Computed values

LiTcF6 (Fm-3m) by AM05 => lowest Γ-point phonon frequency excluding acoustic modes (imaginary reported as negative) -49.77 1/cm
Li7O2Cl3 (I4/mmm) by r2SCAN meta-GGA => mean atomic volume 12.5 Å³/atom
HgZnTe2 (P-4m2) by WC (remark: doubtful: the gap is so narrow that the bands may be crossed or inverted) => computed minimum direct band gap 0.131 eV
Ru2RhNiAl4 (Pmm2) by HISS => mean atomic volume 12.7 Å³/atom
In4AlP4Bi (Imm2) by DFT (PBEsol) => θD^el 237.6 K
zirconium(IV) sulfide (ZrS2) (R-3m) by vdW-DF-cx => lowest Γ-point phonon frequency excluding acoustic modes (imaginary reported as negative) 154.0 1/cm
Rb2PdF6 (P-3m1) by DFT (PBEsol) => lowest Γ-point phonon frequency excluding acoustic modes (imaginary reported as negative) 63.90 1/cm, mean clamped-ion dielectric constant 2.528, orientationally averaged refractive index in the long-wavelength limit 1.590, Δn (ne − no) -0.046
Lu6TeO12 (R-3), on the lattice of Y6TeO12 by SevenNet-l3i5 (machine-learned potential) (remark: without LO-TO splitting) => highest optical phonon frequency at Γ 635 1/cm
Ba2AgO3 (Immm) by DFT (PBEsol) => formation energy from the elements -1.93 eV per atom
Nb4TiMo3 (P4/mmm) by DFT (PBEsol) => lowest Γ-point phonon frequency excluding acoustic modes (imaginary reported as negative) 47.53 1/cm, phonon-limited in-plane resistivity ρab at 300 K 20.49 μΩ-cm, ρph(300 K) along c 34.98 μΩ-cm, electron-phonon mass enhancement parameter λ 0.911, electron mean free path at 300 K 3.546 nm
Si5C (I-4m2), +2.25% biaxial strain in the (001) plane by MEAM (force field) => total energy per atom referenced to zero strain 9.470 meV per atom, mean in-plane stress (negative in compression) 3.969 GPa
Hg8SSe7 (P3m1) by DFT (PBEsol) => Hill shear modulus 14.03 GPa, VRH-averaged elastic modulus E 38.61 GPa, elastic modulus C11 71.82 GPa, elastic modulus C12 45.88 GPa, elastic modulus C13 37.18 GPa, elastic modulus C33 83.29 GPa
SnSi3 (P-3m1), +1.5% uniaxial strain along [0001] by r2SCAN meta-GGA => average Poisson strain -0.211 %
BaZn3 (P4/mmm) by PBEsol+D3(BJ) (remark: doubtful) => average Fermi velocity 5.115 10⁵ m/s
TiVPd2Si4 (P4/mmm) by HSE06 hybrid DFT => formation energy from the elements -0.47 eV per atom
MnPbO3 (R-3) by DFT (PBEsol) => lowest Γ-point phonon frequency excluding acoustic modes (imaginary reported as negative) 84.02 1/cm
Cu2InN (R-3m) by r2SCAN+SOC => formation energy from the elements 0.51 eV per atom
PbB2Se2S2 (C2) by SCAN (remark: doubtful: it includes the strain energy of another functional's geometry) => alloy formation enthalpy from the I422 parent compounds PbB2Se4 and PbB2S4 5.216 meV per atom
CaLaCuGa (F-43m) by HSE06 hybrid DFT (remark: without LO-TO splitting) => highest optical phonon frequency at Γ 177 1/cm
YSc2GaN4 (Cmmm), -2.4% biaxial strain in the (001) plane, other dimensions held by DFT (PBEsol) => total energy per atom referenced to zero strain 20.91 meV per atom, mean in-plane stress (negative in compression) -12.38 GPa
Cu2ZnPbSe4 (I-4), at 4 GPa by PET-OMat-S (machine-learned potential) (remark: without LO-TO splitting) => highest optical phonon frequency at Γ 226 1/cm
CsHSe (R3m) by r2SCAN meta-GGA => formation energy from the elements -0.85 eV per atom; vs measured: CsHSe (Pm-3m): formation enthalpy -36.7 kcal/mol (298 K)
SnPbAuI7 (P1) by r2SCAN meta-GGA (remark: doubtful) => effective mass of electrons 0.75 mₑ
Hf3TiO8 (C2/m), -0.8% biaxial strain in the (001) plane by r2SCAN meta-GGA => computed bandgap energy 3.01 eV
MgYZn2Hg (I-4m2) by WC => density of states within about 0.2 eV of the Fermi energy 0.582 states/eV per atom
AlAsGeSe (P3m1) by HSE06+D3 => lowest Γ-point phonon frequency excluding acoustic modes (imaginary reported as negative) 60.82 1/cm
K2PbBiSb (Ima2) by optB86b-vdW (remark: doubtful: it includes the strain energy of another functional's geometry) => alloy formation enthalpy from the Ibam parent compounds K2PbSb2 and K2PbBi2 0.843 meV per atom
HfNbRh6 (P4/mmm) by BLYP => density of states within about 0.2 eV of the Fermi energy 0.768 states/eV per atom
TiNbAu (P4/nmm), at 4 GPa by r2SCAN meta-GGA => density of states within about 0.2 eV of the Fermi energy 0.853 states/eV per atom
Zr2AlC (R-3m) by LAK => density of states within about 0.2 eV of the Fermi energy 0.272 states/eV per atom, average Fermi velocity 5.879 10⁵ m/s
epsilon-InSe (P-6m2) by HSE06+D3(BJ) (remark: doubtful: it includes the strain energy of another functional's geometry) => formation energy from the elements -0.59 eV per atom; vs measured: InSe (phase not stated): formation enthalpy -28 kcal/mol (298 K)
WRu3 (P6_3/mmc) by DFT (PBEsol) => phonon-limited in-plane resistivity ρab at 300 K 31.45 μΩ-cm, ρph(300 K) along c 15.37 μΩ-cm, electron-phonon mass enhancement parameter λ 0.711, electron mean free path at 300 K 3.773 nm